DFT results

crystal	space group	case	theory	remark	result
Cu	No. 225	substitutional Ni-Cl pair (both on Cu sites), 108-site supercell, 2.24 Å apart, on lattice sites 2.53 Å apart, sharing 4 host neighbours	r2SCAN	this method missed its lab check on indium's pairs in Cu and Ag	binding energy (positive if they attract) 0.026 eV
Mo	Im-3m	Ti-P pair (Ti on Mo's site and P on Mo's site), 108-site supercell, 2.73 Å apart, on lattice sites 2.73 Å apart, sharing no host neighbours	RPBE on rescaled r²SCAN geometries	the same calculation in r2SCAN missed its lab check on indium's pairs in Cu and Ag	binding energy (positive if they attract) -0.112 eV
one C atom on free-standing graphene with a divacancy whose 4 rim atoms are replaced by N and O in turn	-	-	rev-vdW-DF2 on r²SCAN+rVV10 geometries	barely checked against measurements; a lower state that displaces an atom of the sheet isn't counted	binding energy (at its deepest site, against the free atom, positive if bound) 3.21 eV; energy relative to an adatom on the pristine sheet (at its deepest site) -1.87 eV
Ru	No. 194	pair of off-center substitutional Cl atoms on Ru sites, 96-site supercell, 2.81 Å apart, on lattice sites 2.65 Å apart, sharing no host neighbours, each Cl beside 4 Ru	RPBE on rescaled r²SCAN geometries	the same calculation in r2SCAN missed its lab check on indium's pairs in Cu and Ag; may include binding to the vacancy beside Cl	binding energy (positive if they attract) 1.067 eV
single chlorine atom on a suspended single-layer 1H-MoS2 membrane with one sulfur atom missing from its upper side	-	-	r²SCAN+rVV10	barely checked against measurements	binding energy (at its deepest site, against the free atom, positive if bound) 3.24 eV; energy relative to ½ Cl2 (at its deepest site) -1.95 eV; energy relative to an adatom on the pristine sheet (at its deepest site) -2.41 eV
Cd (single atom) / free-standing pristine 1L GaSe	-	-	HSE06+rVV10 on r²SCAN+rVV10 geometries	the same calculation in r2SCAN+rVV10 missed its lab check	binding energy (at its deepest site, against the free atom, positive if bound) 0.18 eV; energy relative to the free atom (at the transition state for passing through) 2.04 eV
one C atom on free-standing pristine monolayer 1H-WSe2	-	-	HSE06-D3(BJ) on r²SCAN+rVV10 geometries	barely checked against measurements; a lower state that displaces an atom of the sheet isn't counted	binding energy (at its deepest site, against the free atom, positive if bound) 4.12 eV
one Y atom on free-standing monolayer 1T-SnS2 with two S vacancies, one in each face and as close as they can be	-	-	r²SCAN+rVV10	this method missed its lab check; a lower state that displaces an atom of the sheet isn't counted	binding energy (at its deepest site, against the free atom, positive if bound) 6.54 eV; energy relative to bulk Y (at its deepest site) -2.21 eV; energy relative to an adatom on the pristine sheet (at its deepest site) -0.64 eV
one Sc atom on free-standing monolayer h-BN with a 21.8° tilt boundary of pentagons and heptagons, with N-N bonds	-	-	rev-vdW-DF2 on r²SCAN+rVV10 geometries	the same calculation in r2SCAN+rVV10 missed its lab check	binding energy (at its deepest site, against the free atom, positive if bound) 3.63 eV; energy relative to an adatom on the pristine sheet (at its deepest site) -3.10 eV
Co	No. 225	pair of substitutional titanium atoms on the Co sublattice, 108-site supercell, 2.70 Å apart, on lattice sites 2.48 Å apart, sharing 4 host neighbours, parallel moments	PBEsol on rescaled r²SCAN geometries	the same calculation in r2SCAN missed its lab check on indium's pairs in Cu and Ag	binding energy (positive if they attract) -0.304 eV
NiAl	No. 221	Cl-O complex (substitutional Cl and off-center substitutional O on two Ni sites), CsCl type structure, 108-site supercell, 3.03 Å apart, on lattice sites 2.86 Å apart, sharing no host neighbours, O beside 4 Al and 1 Ni	RPBE on rescaled r²SCAN geometries	not checked against measurements; may include binding to the vacancy beside O; the interaction reaches far, so further shells and periodic images may matter	binding energy (positive if they attract) 0.571 eV
Cs/1H-MoTe2 free-standing monolayer with one Te2 double vacancy, both Te atoms of a column removed (one Cs atom)	-	-	RPBE on r²SCAN+rVV10 geometries	the same calculation in r2SCAN+rVV10 missed its lab check	binding energy (at its deepest site, against the free atom, positive if bound) 1.83 eV; energy relative to the free atom (at the transition state for passing through) 0.73 eV; energy relative to an adatom on the pristine sheet (at its deepest site) -0.88 eV; energy relative to an adatom on the pristine sheet (at the transition state for passing through) 1.68 eV
Ir	Fm-3m	Si-O pair (Si on Ir's site and O off-centre on a vacant Ir site), 108-site supercell, 1.70 Å apart, on lattice sites 2.72 Å apart, sharing no host neighbours, O beside 2 Ir	PBEsol on rescaled r²SCAN geometries	the same calculation in r2SCAN missed its lab check on indium's pairs in Cu and Ag; may include binding to the vacancy beside O; the interaction reaches far, so further shells and periodic images may matter	binding energy (positive if they attract) 1.234 eV
NiSi	Pnma	F-O pair (F off-centre on a vacant Si site and O off-centre on a vacant Ni site), MnP type structure, 96-site supercell, 4.93 Å apart, on lattice sites 3.75 Å apart, sharing no host neighbours, F beside 3 Ni, O beside 3 Si	r2SCAN	not checked against measurements; may include binding to the vacancies beside the guests; the interaction reaches far, so further shells and periodic images may matter	binding energy (positive if they attract) 0.099 eV
one Ta atom on free-standing monolayer 1H-MoS2 with two S vacancies, one in each face and as close as they can be, at 2% biaxial tension	-	-	RPBE on r²SCAN+rVV10 geometries	the same calculation in r2SCAN+rVV10 missed its lab check	binding energy (at its deepest site, against the free atom, positive if bound) 5.85 eV; energy relative to the free atom (at the transition state for passing through) -3.10 eV; energy relative to an adatom on the pristine sheet (at its deepest site) -3.27 eV; energy relative to an adatom on the pristine sheet (at the transition state for passing through) -0.52 eV
single Pb adatom on freestanding 1H-MoS2 monolayer with a vertical O_S + O_S substitutional pair	-	-	HSE06+rVV10 on r²SCAN+rVV10 geometries	the same calculation in r2SCAN+rVV10 missed its lab check	binding energy (at its deepest site, against the free atom, positive if bound) 1.28 eV; energy relative to the free atom (at the transition state for passing through) 4.56 eV; energy relative to an adatom on the pristine sheet (at its deepest site) -0.17 eV; energy relative to an adatom on the pristine sheet (at the transition state for passing through) 5.67 eV